| compound | symmetry | method | remark | formation energy per atom [eV/atom] |
|---|---|---|---|---|
| In2Al2Sb3As | R3m | PBEsol+SOC | - | -0.13 |
| RhIn2 | Fm-3m, #225 | LDA | - | -0.33 |
| Ta2Zr2VN5 | P-6m2, #187 | HSE06 | doubtful: it includes the strain energy of another functional's geometry | -1.24 |
| Ca3NSb | P63/mmc | HSE06 | - | -1.08 |
| Mg2InSbN4 | Pmn21 | optB88-vdW | doubtful: it includes the strain energy of another functional's geometry | -0.46 |
| KBaRu2O6 | Pmmm | r2SCAN | doubtful | -1.69 |
| GeSc2Se4 | R3m, #160 | PET-OMAD-S (machine-learned potential) | doubtful: it includes the strain energy of another functional's geometry | -1.24 |
| HfTaNbAu | I4/mmm | PBEsol | - | -0.19 |